Computed values

dried a-SiO$_{2}$ with strained, exposed Si atoms and 1.4 free OH groups per nm², surface Si atom (bonded to 3 O, and to Cl of the adsorbate; 1.5 Å below the adsorbate-free surface's top heavy atom) beside reacted HfCl4 (split into Cl3Hf (on O) and Cl (on Si)), coverage 0.69 per nm²
functional: r2SCAN+rVV10
remark: one small patch, and a learned potential made the glass; the surface is metastable, as it has a lower form; other products may be lower
shortest Si–O bond: 1.61 angstrom
maximum bond distance r$_{max}$(Si–O): 1.63 angstrom
r(Si_surf–Cl_ads): 2.03 angstrom